DFT results

HSE06+D3 run on BaSeSO6 in R3, biaxial ε_∥ = -0.8%, (0001) plane finished: lattice parameter a = 6.343 angstrom, c lattice constant = 17.32 angstrom, theoretical density = 2.843 g/cm3, mean nearest-neighbor separation = 1.655 angstrom, shortest center-to-vertex distance in the S coordination polyhedron = 1.437 angstrom, maximum distance from S to its first-shell neighbors = 1.437 angstrom
LDA run on In3Ga2AlP6 in P-4m2 finished: E_f = -0.34 eV/atom